Simulation summary

Compound	Symmetry	Case	measured	Functional	Remark	Electron affinity (EA) [eV]
ordered MoTe1.25Se0.75	-	2D sheet	-	DFT (r2SCAN)	doubtful	4.00
In2S3	R-3	(11-20) facet, 6.5 Å film	-	DFT (LDA)	-	4.85
ordered Sn0.5Si0.5O2	I4_1/amd	(110) facet, 11.6 Å film	-	HSE06@PBE	-	5.86
ordered Si0.5Ge0.5	C2/c	(001) facet, 7.2 Å film, hydrogen-capped	-	r2SCAN+rVV10	-	3.51
MnP2GeSe6	-	neutral selenium vacancy in a sheet, 30-atom cell	-	DFT-PBEsol	doubtful	4.57
BiSbSeTe2	Pm	2D sheet, 2 layers	-	PBE+D3(BJ)	doubtful	4.35
ZrSiC2	P6_3mc	(11-20) facet, 8.3 Å film	-	optB88-vdW	-	2.67
ZnSnBr6	-	2D sheet	-	DFT-PBE	-	5.18
GeSnO4	Cmmm	(100) surface, 9.8 Å film	-	DFT-PBE	-	7.18
ordered GaTe0.5Se0.5	-	2D sheet	-	PBE+D3	doubtful	4.21
AlTaO4	C2/m	(100) facet, 11.6 Å film	-	DFT (LDA)	-	4.10
InGaS3	R3c	(11-20) facet, 9.7 Å film	-	DFT-PBE	-	5.48
Ga3P2As	Imm2	(010) facet, 5.9 Å film	-	HSE06@PBE	-	4.64
ordered Hf0.5Zr0.5O2	Pmmn	(100) facet, 3.5 Å film	-	PBE0@PBE	-	1.30
AlB3N2P2	Cm	2D sheet, 2 layers	-	r2SCAN+D3(BJ)	doubtful	3.63
BaCO3	Pnma	(001) surface, 8.9 Å film	-	DFT (LDA)	-	0.76
Zn2GeP2Cl2	C2	2D sheet, 2 layers	-	PBE+D3(BJ)	doubtful	3.84
4H-SiC	P63mc	(10-10) surface, 5.3 Å film, hydrogen-capped	-	RPBE	-	1.77
Si3N4	-	thin (0001)-oriented layer, about 7 Å thick, with As for the outermost N	-	HSE06@PBE	-	3.87
VReSe3S	-	sheet	-	DFT (LDA)	doubtful	4.28
ZnTe	-	(110) facet, 4.3 Å film	ZnTe (F-43m): electron affinity 3.5 eV (300 K)	hybrid DFT (HSE06)	-	2.60
SnSe2	-	neutral tin vacancy in a sheet, under +0.5% of biaxial strain in its plane, 36-atom cell	-	DFT-PBEsol	-	5.34
Sr4As2O	I4/mmm	(100) facet, 4.9 Å film	-	DFT-PBE	-	2.01
ordered InTe0.5Se0.5	Cm	2D sheet, 2 layers	-	DFT (LDA)	-	4.71